Compound & Symmetry & System & Theory & Remark & Result \\
\hline
slab model of the orthorhombic Pca21 Hf0.5Zr0.5O2 (010) surface (free-standing, 6 cation layers) & - & P ∥ c, alternating Hf/Zr planes, 3 H2O(ads)/27 Å² on each face & r2SCAN+rVV10 & not checked against measurements; some molecules are loosely bound and turn easily; sensitive to the arrangement of H & d_1,2 (cation layers numbered from the higher-E_vac surface) 2.303 angstrom; d_2,3 (cation layers numbered from the higher-E_vac surface) 2.695 angstrom; d_3,4 (cation layers numbered from the higher-E_vac surface) 2.334 angstrom; d_4,5 (cation layers numbered from the higher-E_vac surface) 2.695 angstrom; d_5,6 (cation layers numbered from the higher-E_vac surface) 2.305 angstrom \\
Si(100)-2×1 with the dangling bond of every dimer atom saturated by one H & - & etch step F2(g) → F (on a further Si and a further Si) + F (on the site's neighbour Si), with the surface's Si-Si parted (the first reaction of F2 near the Si-Si dimer bond of (*Si)2(*SiH)SiH; biaxially strained by -2%), lateral cell size: 1.14 nm² & HSE06-D3(BJ)//r2SCAN+rVV10 & its k-points omit Γ, so the gap may be too wide & calculated thin-slab energy gap before the reaction step, taking surface states into account 2.11 eV; vacuum-referenced highest occupied eigenvalue of the slab prior to the step -5.29 eV; lowest unoccupied orbital energy of the initial slab on the absolute vacuum scale -3.18 eV; calculated band gap of the thin slab with adsorbed products, including surface states 1.56 eV \\
S at the (10-13)[1-210] symmetric tilt grain boundary in hcp Ru & - & most stable interstitial site, one solute atom per 0.67 nm² & DFT (r2SCAN) & this method missed its lab check & segregation energy relative to a substitutional site in bulk Ru (negative = favorable segregation) -1.27 eV \\
Si-Si bond cleavage in Si(SiH3)2F-SiH3 (a cluster model of silicon) by NH2O⁻ in aqueous solution & - & with 3 extra explicit water molecules and 1 M etchant, via an associative route & r2SCAN-D4/SMD//B3LYP-D4 & this method missed its lab check; no saddle was found, so a constrained structure stands in for it & G(TS1) − G(separated reactants) for Si–O formation at 25 °C 29.1 kJ/mol \\
otherwise uncovered (10-10) surface of AlN & - & reaction Ga(CH3)2* → GaCH3* + CH3* (decomposition of an adsorbed fragment; the group's CH3 moves to a surface Al atom that is three or more bonds from its site, and its Ga atom bonds to a surface N atom that is two bonds from its site) at two bonded surface atoms (Al-H and N-Ga(CH3)2), 1.23 nm² simulation cell & rev-vdW-DF2//r2SCAN+rVV10 & not checked against measurements & reaction energy ΔE 0.00 eV; ΔE_rxn, product at the best site found -0.17 eV \\
GaN & - & Cd on the Ga site neighboring Si on the Ga site, charge 0, atom: Si with 4 N at 1.73 to 1.79 Å, part of the defect & r2SCAN ΔSCF & such values missed their lab check; the frozen core may make Si's shifts 10 to 20% too large & Si 2p core-level shift with respect to Si_Ga in the +1 charge state -0.54 eV; initial-state Si 2p binding-energy shift with respect to the Si_Ga defect with charge +1 -0.54 eV; final-state contribution to the Si 2p core-level shift relative to Si on the Ga site in charge state +1 0.00 eV \\
NbCl5 adsorbate on Si-terminated NbSi2(10-12) bearing 9.8 H atoms nm⁻² & - & periodic surface cell of 1.53 square nanometres & RPBE//rev-vdW-DF2 & the same calculation in rev-vdW-DF2 missed its lab check on clean surfaces; the surface itself rearranges; the layer rearranges into a higher form than its reference, and a lower one may exist; it may split as it lands & coverage-induced change in adsorption energy from the clean surface (positive if weaker) 1.44 eV \\
tetragonal (P42/nmc) Hf0.5Zr0.5O2 with Al on 6.25% of the cation sites and F on 3.12% of the anion sites & - & stress-free, one quasi-random Hf15Zr15Al2O62F2 cell & DFT-PBEsol & not checked against measurements & average high-frequency dielectric constant ε∞ 5.17 \\
β-Si3N4 & P63/m & B on Si's site next to Si on N's site, on the N site with 3 Si neighbours at a mean 1.74 Å, net spin 1 μB at charge -1 and 0 μB at charge -2, in a metastable form at charge -1 & DD-r2SCAN & one charge is never the lowest (negative U); the same atoms are lower as another defect; such barriers missed their lab check, and real ones can be far lower & classical thermal barrier for electron capture from the 1D configuration-coordinate model, starting charge state -1 1.19 eV; Marcus electron-capture barrier, q = -1 0.82 eV \\
[Ru(OH)4(H2O)2](aq) + C5H8O2 ⇌ [Ru(C5H7O2)(OH)3(H2O)](aq) + 2 H2O & - & ligand, in any protonation state: acetylacetonate & PBE0-D3(BJ)/SMD//B3LYP-D4 with 12 explicit outer waters & not checked against measurements, and ωB97M-V/SMD's mean absolute error on binding constants is 2.5 log units & decimal logarithm of the equilibrium constant K at 25 °C 7.8 \\
amorphous In-Ga-Zn oxide (In:Ga:Zn = 3:2:1) & - & O atom (bonded to 2 In and 2 Zn; to 3 In and 2 Zn without the defect; 3.49 Å from the defect) at an O vacancy holding two H (charge +2; as one H on metal and a hydroxyl; the missing O was bonded to 2 In and 1 Ga; nearest metals In at 2.0 Å, In at 2.1 Å, Ga at 2.8 Å, Ga at 3.0 Å and Ga at 3.4 Å) & DFT (r2SCAN) & not checked against measurements; a learned potential made the glass; without the cell's charged background, about 0.2 eV higher per unit of positive charge; with the core hole its sign may differ & initial-state contribution to the O 1s binding energy shift from the average over O atoms in the defect-free film -0.64 eV; O 1s binding energy shift without final-state effects, relative to the same atom in the absence of the defect -0.21 eV \\
first transition structure for aqueous HF2⁻ scission of the Si-Si bond of the silicon cluster model Si(SiH3)(OH)2-SiH3 & - & no further explicit waters, etchant at 1 mol/L, associative path; at this point: Si-F forms & ωB97M-V/SMD//B3LYP-D4 & - & WBI(Si–Si_leaving) 0.89; IAO net charge q(Si) of the central atom 1.18 e; IAO charge on the leaving Si 0.29 e; Wiberg bond index (WBI) for the incipient Si–F bond 0.25 \\
bare Co(0001) slab & - & C atom (bonded to H, 2 C and Hf; one of 10 alike) of intact adsorbed HfCp2Cl2, θ = 1.19 nm⁻² & r2SCAN on r2SCAN+rVV10 geometries & - & Bader charge on C in the ground state -0.16 e; spread of initial-state C 1s binding-energy shifts over like sites (maximum minus minimum) 0.37 eV \\
clean wz-ZnO(10-10) surface & - & F atom (bonded to Mo; F-Mo 1.85 Å) of intact adsorbed MoF6, θ = 0.75 nm⁻² & HSE06 ΔSCF on r2SCAN+rVV10 geometries & not checked against measurements; at best metastable, as a reacted form is lower; a bond of the surface opens; less sure, as electrons probably drifted into a level that the hole pulls down & F 1s XPS chemical shift referenced to the F atom bonded to Mo in the free MoF6 molecule -3.44 eV \\
hydroxylated m-HfO2(-111) with terminal and bridging OH coverages of 2.3 and 2.3 nm⁻² & - & C atom (in C12H30N4W; bonded to N and 3 C; C-N 1.51 Å, C-C 1.53 to 1.54 Å) of reacted W(NtBu)2(NMe2)2 (turned into C12H31N4OW (with OH from the slab, on Hf and O)), θ = 0.57 nm⁻² & r2SCAN on r2SCAN+rVV10 geometries & other products may be lower & Bader charge on C in the ground state 0.38 e; Bader charge on C in the core-hole state, including the charge of the hole -0.68 e; gain in QTAIM electron population of the adsorbate due to the core hole (exaggerates the charge transfer) 0.18 \\
gas-phase dissociative ionization e⁻ + Mg(OH)(dmap) → Mg(OH)⁺ + dmap + 2 e⁻ & - & dmap: 1-dimethylamino-2-propoxo & ωB97M-V//ωB97X-D3(BJ) & not checked against measurements & 0 K thermochemical threshold energy 12.24 eV \\
reaction Al(CH3CH(CH2)CH3)3* → Al(CH3CH(CH2)CH3)2* + CH3CH(CH2)CH3* on Al-terminated RuAl(100) precovered with 1.9 tmm per nm² & - & 1.61 nm² cell, tmm: trimethylenemethane & harmonic transition-state theory on RPBE//rev-vdW-DF2 & any barrier to entering the layer is left out; may be too fast, as any rise to the separated fragments isn't counted & log10 of the reactive sticking probability at 300 °C, assuming no blocking by the layer -26.0 \\
(111) surface of TiN with a full NH overlayer where the next nitrogen layer would lie & - & C atom (in C4H12NSi; bonded to 2 H, N and C; one of 2 alike) of the adsorbed product of the step N-H* + SiH2(NEt2)2 → N-SiH2(NEt2)* + HNEt2, θ = 1.08 nm⁻² & r2SCAN+rVV10 & an idealized termination; the product may have lower forms & shortest C–H bond 1.09 angstrom; largest bond length d(C–H) 1.10 angstrom; bond length d(C-N) 1.46 angstrom; bond length d(C-C) 1.53 angstrom; vertical distance above the highest heavy atom of the adsorbate-free surface 3.3 angstrom \\
zinc blende Ge0.5Si0.5 & - & Er on the Ge site, ordered structure, charge state +1, off-center Er, free-carrier scattering neglected, defect concentration 1 × 10²⁰ cm⁻³ & r2SCAN + T-matrix and Boltzmann transport & this method missed its lab check on dopants that give free carriers; the real, disordered material conducts heat much less well; sensitive to a small gap between the defect's levels & κL (300 K, defect mass perturbation only) 53.5 W m-1 K-1; lattice thermal conductivity at 300 K with defect scattering from force-constant changes only 34.9 W m-1 K-1 \\
Si migration along the Ti-terminated Rh(111)/TiN(111) coincidence interface & - & 16:13 supercell match, relative rotation 13.9°, with the strain (-0.4% and -0.4%) applied to TiN & DFT (r2SCAN) & this method missed its lab check; an idealized interface & Em of the Si–vacancy complex on Rh sites, ∥ [-101] 1.28 eV; Em of the Si–vacancy complex on Rh sites, ∥ [1-21] 1.28 eV \\
gas-phase reaction between MoI4 and SiH2 yielding the insertion product Mo(SiH2I)I3 & - & - & ωB97X-D3(BJ) & the bond is only partly broken in the product & Mo Hirshfeld charge (product) 0.26 e; Si Hirshfeld charge (product) 0.17 e \\
F-for-O substitution in amorphous Ga-Zn oxide with 5 Ga to every 1 Zn & - & O site, pre-defect bonds to Ga of 1.84/1.88/1.90 Å, EF = EC, vs. ½F2 and ½O2 & hybrid DFT (HSE06) & a learned potential made the glass; not checked against measurements; one site in one model; includes a lasting rearrangement of the glass & defect formation energy, q = -1 0.32 eV \\
V_Mo near the a-SiO2/1L-MoS2 interface & - & 3.1 Å into the monolayer MoS2 from interface 1, at a site bonded to 6 S, Fermi level at the VBM of monolayer MoS2, against bcc Mo & r2SCAN+rVV10 & one site in one model; a broken-symmetry spin state; not checked against measurements & formation energy (q = 0) 7.49 eV \\
reaction Ti(N(CH3)2)4* + H* → Ti(N(CH3)2)3* + HN(CH3)2* on Si-terminated C54-TiSi2(111) precovered with 13.2 H per nm² & - & periodic surface cell of 1.82 square nanometres & RPBE//rev-vdW-DF2 & the surface itself rearranges; the layer rearranges into a lower form than its reference; the layer has a lower arrangement that the search missed; the search may have missed a lower arrangement of the layer; may include a further rebuilding of the surface & activation energy relative to the separately adsorbed reactants 2.02 eV \\
SiGe etching by aqueous OH⁻ plus N(CH3)4⁺ (cluster SiH(GeH3)(OH)-GeH3, Si-Ge bond broken) & - & microsolvated by 3 additional H2O, c(preassociated etchant) = 1 mol/L, associative path & ωB97M-V/C-PCM//B3LYP-D4 & this method missed its lab check; ωB97M-V's barriers for Ge and SiGe are far above those from measured etch rates & free energy of activation ΔG_act (25 °C, max. rise from reactants or any prior minimum) 47.7 kJ/mol; log10 k (Eyring, per bond, k in s⁻¹, 25 °C, 1 M preassociated etchant) 4.4 \\
ScAl & Pm-3m & K diffusion via vacancies, Al-site species + V_Al pair, chemical-potential range cut off by elemental precipitation or spontaneous vacancies, stability against other compounds not imposed & DFT (r2SCAN) & this method missed its lab check; the whole cell distorts, so it may depend on the cell's size; diffusion in real samples may be far faster & diffusion activation energy at the equilibrium vacancy concentration under Sc-rich conditions 2.76 eV; diffusion activation energy at the equilibrium vacancy concentration under Al-rich conditions 3.75 eV \\
bare Cu2O(111) & - & C atom (bonded to H and 2 C; one of 5 alike) of intact adsorbed aniline, coverage 0.81 per nm² & r2SCAN on r2SCAN+rVV10 geometries & another termination may be more stable; the surface is metastable, as it has a lower form; includes a rearrangement of the slab; less sure, as electrons probably drifted into a level that the hole pulls down & Bader charge on C in the core-hole state, including the charge of the hole -1.24 e; gain in QTAIM electron population of the adsorbate due to the core hole (exaggerates the charge transfer) 0.28 \\
wurtzite-structure Zn0.67Mg0.33O with 2.08% cation-site occupancy by silicon and 2.08% charge-compensating metal-site vacancies & - & 0 GPa, Zn30Mg16SiO48 quasirandom supercell, single configuration & r2SCAN+rVV10 & not checked against measurements & a-axis lattice constant 3.237 angstrom; c-axis lattice parameter 5.145 angstrom \\
zircon-type ZrSiO4 & - & Y on the Zr site neighboring a vacancy on the O sublattice, charge 0, spin 1/2, about Cs symmetry, nucleus: Zr with 8 O at 2.11 to 2.28 Å, 3.66 Å from the atom with the most spin & DD-PBE0 on HSE06 geometries & this charge is never the stable one & ⁹¹Zr quadrupole coupling constant CQ 22.9 MHz; Voronoi spin population of the atom 0.011 electrons \\
hydroxylated α-cristobalite SiO2(101) with 4.9 single silanols per nm² & - & reaction O-SiH2Me* + O3 → O-SiHMe(OOOH)* (oxidant's insertion; following O-H* + SiH3Me → O-SiH2Me* + H2; the grafted Si is bonded to one O of the surface), 1.63 nm² simulation cell & r2SCAN+rVV10 & - & Si–O distance for the bond formed in the reaction, in the product 1.69 angstrom; H–O distance for the bond formed in the reaction, in the product 0.97 angstrom \\
slab of Pca2_1 Hf0.5Zr0.5O2(111) in contact on both sides with the (111) surface of short-circuited rhodium electrodes & - & 6 cation planes thick, ordered alloy, fcc Rh strained to fit the film, abrupt single-domain model, polarization counted from cubic fluorite, with 1/2 N added for each outermost cation at its top interface, polarized toward the top interface & PBEsol on r2SCAN+rVV10 geometries & not checked against measurements & electric field across the film thickness (negative when opposing the polarisation) 1.4 MV/cm \\
α-Ga2O3 (R-3c) with Ge on 6.25% of the Ga sites (2.6×10²¹ cm⁻³) & - & periodic array of neutral dopants, at the undoped r2SCAN lattice & DFT (r2SCAN) & the same calculation in HSE06 missed its lab check & change in the electron optical mass on including SOC (rigid bands of the undoped host filled with as many electrons) 0.0 % \\